DFT results

Crystal	System	Method	Remark	log10 of the uptake selectivity for Mo(110) over HfO2 (ratio of rates) at 150 °C	log10 of the uptake selectivity for Mo(110) over HfO2 (ratio of rates) at 250 °C	log10 of the uptake selectivity for Mo(110) over HfO2 (ratio of rates) at 350 °C
clean Mo(110) surface versus an a-HfO2 surface with 6.7 OH groups per nm²	initial uptake of tetrakis(dimethylamido)hafnium after the inhibitor pyridine (100 Pa; a layer with a one-molecule gap in each cell wherever it stays), precursor at 10 Pa	transition-state theory on optB88-vdW//r2SCAN+rVV10 (no better than guessing on published processes)	r2SCAN+rVV10 missed its lab check on sticking probabilities; first steps on ideal surfaces, not a film's selectivity; one patch of a glass that a learned potential made; this approach missed its lab check on selectivity; uptake on Mo(110) may be too high	-10.4	-10.4	-10.3